Compound, Method, Remark, Static dielectric constant
amorphous Si65Al30Y5 oxynitride with 62% N, r2SCAN, a learned potential made the glass, 9.25
amorphous Zn65Ge25W10 oxide, r2SCAN, a learned potential made the glass, 10.9
amorphous Si-O-N (N/(N+O) = 0.37), r2SCAN, a learned potential made the glass, 5.67
"amorphous B-Si-O-N (cation ratio B:Si = 50:50, N/(N+O) = 0.28)", r2SCAN, a learned potential made the glass, 4.22
"amorphous B0.522N0.478:H (8 at.% H, density 2.924 g/cm³)", r2SCAN, a learned potential made the glass, 8.44
amorphous BSiAlCaOx (B:Si:Al:Ca = 50:36:8:6), r2SCAN, a learned potential made the glass, 4.34
amorphous Sb21Ge15Se35Te29, r2SCAN, a learned potential made the glass, 20.9
"amorphous As–Te–Se (5 at.% As, 49 at.% Te and 46 at.% Se)", r2SCAN, a learned potential made the glass, 19.8
amorphous Si-O-N (N/(N+O) = 0.2), r2SCAN, a learned potential made the glass, 4.72
"amorphous Si-B-Y-O-N (cation ratio Si:B:Y = 77:14:9, N/(N+O) = 0.47)", r2SCAN, a learned potential made the glass, 7.04
amorphous Ge20Sb14Se66, r2SCAN, a learned potential made the glass, 10.7
amorphous SiBPOx (Si:B:P = 50:41:9), r2SCAN, a learned potential made the glass, 3.72
amorphous SiLaTiOx (Si:La:Ti = 50:29:21), r2SCAN, a learned potential made the glass, 13.1
"amorphous Ge–As–Se (16 at.% Ge, 5 at.% As and 79 at.% Se)", r2SCAN, a learned potential made the glass, 8.26
amorphous SiAlOx (Si:Al = 94:6), r2SCAN, a learned potential made the glass, 3.98
amorphous Si74Mg26 oxynitride with 39% N, r2SCAN, a learned potential made the glass, 6.98
amorphous Hf oxynitride with 34% N, r2SCAN, a learned potential made the glass, 24.6
amorphous ZnWGeGaOx (Zn:W:Ge:Ga = 50:20:16:14), r2SCAN, a learned potential made the glass, 12.2
amorphous SiAlYOx (Si:Al:Y = 53:34:13), r2SCAN, a learned potential made the glass, 6.47
amorphous Ta55La18Nb16Hf11 oxide, r2SCAN, a learned potential made the glass, 20.4
amorphous InZnSnWOx (In:Zn:Sn:W = 31:26:23:20), r2SCAN, a learned potential made the glass, 15.1
amorphous SiCaZnZrOx (Si:Ca:Zn:Zr = 63:14:12:11), r2SCAN, a learned potential made the glass, 7.01
amorphous SiBKOx (Si:B:K = 56:27:17), r2SCAN, a learned potential made the glass, 4.97
"amorphous Si-B-O-N (cation ratio Si:B = 94:6, N/(N+O) = 0.94)", r2SCAN, a learned potential made the glass, 8.02